According to HSE06 on r²SCAN geometries, a Zn atom (bonded to 4 O; 2.44 Å from the defect) at an O vacancy holding one H (charge +1; as H on metal; the missing O was bonded to 1 Ga and 2 Zn; nearest metals Ga at 1.7 Å, Zn at 1.8 Å, Zn at 2.4 Å, Zn at 3.3 Å and Zn at 3.4 Å) in low-density amorphous InGaZnO4 (5.53 g/cm³) (remark: such values missed their lab check; a learned potential made the glass) has a C_Q(⁶⁷Zn) of 27.8 MHz.

At the HSE06-D3(BJ)//r²SCAN+rVV10 level, the reaction Si3H8 → SiH2(SiH3)* + SiH3* (opening one of the surface's Si-O bonds) on dried non-crystalline SiO2 featuring exposed, strained Si sites and free OH groups at an areal density of 1.4 nm⁻² (A = 1.45 nm² per cell) (remark: r2SCAN+rVV10 missed its lab check on barriers; one patch of a glass that a learned potential made; the slab has a lower form) shows an Ea from the adsorbed state of 1.18 eV and a transition-state level, with the zero of energy at the separated reactants of 0.43 eV.

According to optB88-vdW//rev-vdW-DF2, the bond scission of adsorbed CH3NH2 that gives CH3NH* and H* on molybdenum (110) (remark: not checked against measurements) has a ΔE_rxn (species adsorbed separately) of -0.79 eV.

According to r²SCAN+rVV10, adsorbed B2H6 on the hydroxylated (-111) surface of monoclinic HfO2, with 2.3 terminal and 2.3 bridging OH groups per nm² (0.76 intact molecules per nm²) (remark: not checked against measurements; at best metastable, as a reacted form is lower in r2SCAN+rVV10) has an electronic adsorption energy ΔE_ads, exothermic negative of -0.56 eV.